Crystal; Space group; System; Functional; Theoretical band-gap energy [eV]
AlGa2N2P; Imm2; (1 0 0) face, slab thickness = 6.8 Å; HISS; 3.34